With r2SCAN molecular dynamics, we obtain for the recoil ejection of Mo from the surface of initially bare Mo(100), then modified (added N: 10.1 per nm²) (kick along the outward normal to the Mo atom, which has 9 Mo-Mo and 4 Mo-N bonds to the surface and lies 0.25 Å below the highest atom, 0.79 nm² cell at 0 K, one trajectory after a recoil of 7.634 eV) a local moment μ_Mo (within atomic spheres, t = 14.73 fs) of 2.00 Bohr magnetons, a local moment μ_Mo (within atomic spheres, t = 27.81 fs) of 2.88 Bohr magnetons, a local moment μ_Mo (within atomic spheres, t = 47.46 fs) of 3.66 Bohr magnetons, a local moment μ_Mo (within atomic spheres, t = 69.92 fs) of 4.18 Bohr magnetons, a local moment μ_Mo (within atomic spheres, t = 97.99 fs) of 4.40 Bohr magnetons and a local moment μ_Mo (within atomic spheres, t = 131.67 fs) of 4.49 Bohr magnetons.